First-principles data

## [Ag(C₂H₄NO₂)(OH)]⁻ in aqueous solution, linear, singlet, ligand bound by 1 amine N; ligand, in any protonation state: glycinate
ωB97M-V/SMD//B3LYP-D4 with no outer waters results
Wiberg bond order from Ag to the ligand's amine N: 0.28
Wiberg bond order from Ag to hydroxide: 0.32